PET-OMat-S+D3(BJ) (machine-learned potential) gives Zn2BeSeTe2 (space group P3m1) an elastic constant C44 of 23.63 GPa, a Poisson's ratio (Hill average) of 0.281, a longitudinal speed of sound in a polycrystal of 4.186 km/s, a transverse speed of sound in a polycrystal of 2.309 km/s and an elastic Debye temperature of 265.1 K.